| compound | symmetry | system | functional | remark | result |
|---|---|---|---|---|---|
| Mg3CdTe4 | P-43m | Si substitutional on Cd (Si_Cd), ordered alloy | r2SCAN+rVV10 | - | QTAIM charge of the Si atom with the defect in the +2 charge state 0.85 e; QTAIM charge of the Si atom with the defect in the +1 charge state 0.60 e; QTAIM charge of the Si atom with the defect in the 0 charge state 0.50 e; QTAIM charge of the Si atom with the defect in the -1 charge state 0.06 e |
| an extra Zr atom in amorphous Ru70Ta30 | - | relaxed from the largest voids, mean over sites | r2SCAN meta-GGA | not checked against measurements; a learned potential made the glass | insertion energy relative to bulk Zr -0.52 eV; E_sol at the saddle point of the easiest hop, referenced to bulk Zr 1.49 eV |
| five-coordinate site of α-AlF3(01-12) | - | reaction Al(OiPr)* + 2 F* → Al vacancy + AlF2(OiPr)(g) at a top Al atom (originally bonded to 5 F), surface area of 1.92 nm² per cell | ωB97M-V//r2SCAN+rVV10 | not checked against measurements | etch product desorption energy 6.06 eV |
| RhCl3 on H-precovered Rh(111) (11.9 H/nm²) | - | in-plane cell area 1.01 nm² | optB88-vdW//rev-vdW-DF2 | the same calculation in rev-vdW-DF2 missed its lab check on clean surfaces | ΔE_ads (negative for stable adsorption) -3.74 eV |